{"formula": "Rb2AgSbO4", "sg": "P4/mmm", "case": "(100) surface plane", "xc": "r2SCAN meta-GGA", "γ_surf [J m⁻²]": 0.52}
{"formula": "Al4Sb3As", "sg": "I-42m", "case": "(110) surface plane", "xc": "r²SCAN+rVV10", "γ_surf [J m⁻²]": 0.79}
{"formula": "AcO", "sg": "P-3m1", "case": "(0001) surface plane", "xc": "r²SCAN+rVV10", "γ_surf [J m⁻²]": 0.72}
{"formula": "Ca7Zn8PdO16", "sg": "Pmn2_1", "case": "(031) surface plane", "xc": "r2SCAN meta-GGA", "remark": "may be polar", "γ_surf [J m⁻²]": 1.15}
{"formula": "L10 PtCd", "case": "(110) surface plane", "xc": "r2SCAN meta-GGA", "γ_surf [J m⁻²]": 1.29}
{"formula": "Ba3Pd2", "sg": "C2/m", "case": "(20-3) surface plane", "xc": "r2SCAN meta-GGA", "γ_surf [J m⁻²]": 0.33}
{"formula": "Li3Ga5N6", "sg": "Cm", "case": "(40-1) surface", "xc": "r2SCAN meta-GGA", "remark": "may be polar", "γ_surf [J m⁻²]": 1.48}
{"formula": "Na6BiS2", "sg": "P-3m1", "case": "(11-20) surface plane", "xc": "r²SCAN+rVV10", "γ_surf [J m⁻²]": 0.38}
{"formula": "CsBiTe2", "sg": "C2/c", "case": "(010) surface plane", "xc": "r²SCAN+rVV10", "γ_surf [J m⁻²]": 0.18}
{"formula": "Sr3AlSb3", "sg": "Cmce", "case": "(001) surface", "xc": "r²SCAN+rVV10", "γ_surf [J m⁻²]": 0.46}
{"formula": "LiWO2", "sg": "P-1", "case": "(10-1) surface plane", "xc": "r2SCAN meta-GGA", "remark": "may be polar", "γ_surf [J m⁻²]": 1.71}
{"formula": "LiAg7Hg3Sn4TcTe8Se8", "sg": "P1", "case": "(11-1) surface plane", "xc": "r²SCAN+rVV10", "remark": "perhaps lowered by a distortion", "γ_surf [J m⁻²]": 0.40}
{"formula": "RbCu2PaS4", "sg": "Cmcm", "case": "(001) surface plane", "xc": "r2SCAN meta-GGA", "γ_surf [J m⁻²]": 0.18}
{"formula": "BeGe20Si10N40", "sg": "Pm", "case": "(100) surface plane", "xc": "r2SCAN meta-GGA", "remark": "may be polar", "γ_surf [J m⁻²]": 1.84}
{"formula": "Li8Sn11RuBr32", "sg": "P1", "case": "(010) surface plane", "xc": "r2SCAN meta-GGA", "γ_surf [J m⁻²]": 0.13}
{"formula": "PtZn3", "sg": "Cm", "case": "(010) surface plane", "xc": "r2SCAN meta-GGA", "γ_surf [J m⁻²]": 1.25}
{"formula": "La2Pt2O7", "sg": "Fd-3m", "case": "(331) surface plane", "xc": "r2SCAN meta-GGA", "remark": "may be polar", "γ_surf [J m⁻²]": 1.33}
{"formula": "Sc6RuTe2", "sg": "P-62m", "case": "(21-30) surface plane", "xc": "DFT-LDA", "γ_surf [J m⁻²]": 1.17}
{"formula": "Cs2Cu2MgI6", "sg": "P2_1/m", "case": "(100) surface plane", "xc": "r²SCAN+rVV10", "γ_surf [J m⁻²]": 0.21}
{"formula": "Ti3ON3", "sg": "I-43m", "case": "(100) surface plane", "xc": "r2SCAN meta-GGA", "γ_surf [J m⁻²]": 1.08}
{"formula": "NbSiAs", "sg": "P4/nmm", "case": "(001) surface plane", "xc": "r2SCAN meta-GGA", "γ_surf [J m⁻²]": 0.93}
{"formula": "Cu11Sb3", "sg": "Amm2", "case": "(051) surface plane", "xc": "r2SCAN meta-GGA", "γ_surf [J m⁻²]": 0.79}
{"formula": "Mo3Ni20B6", "sg": "C2/m", "case": "(10-1) surface plane, no spin", "xc": "r2SCAN meta-GGA", "γ_surf [J m⁻²]": 2.54}
{"formula": "beta-NaFeO2-type lithium selenogallate", "case": "(100) surface plane", "xc": "r2SCAN meta-GGA", "γ_surf [J m⁻²]": 0.44}